Computed values

Within optB88-vdW//rev-vdW-DF2, the MoOCl4 + Al → MoOCl3 + AlCl reaction with all species adsorbed on Mo(110) (remark: the same calculation in rev-vdW-DF2 missed its lab check; the barrier may be too low, as DFT didn't follow the whole path; no saddle was found on the path) is found to have a barrier along the proposed path, relative to the separately adsorbed reactants of 0.00 eV.
Within optB88-vdW//rev-vdW-DF2, the CH3C(C)OH + O → CH3C(C)O + OH reaction with all species adsorbed on Ru(0001) (remark: the same calculation in rev-vdW-DF2 missed its lab check; no saddle was found on the path; the top lies below the separated reactants or products) is found to have a barrier along the proposed path, relative to the separately adsorbed reactants of 0.34 eV.